Simulation summary

Compound; Symmetry; Case; Functional; Ionization energy [eV]
barium chloride; -; (001) slab, approximately 9 Å thick, with Br on the outermost Cl sites; HSE; 7.7
rhombohedral Sr2F3Cl (11-20) surface; R3m, #160; 8.3 Å slab; GGA-PBE; 6.4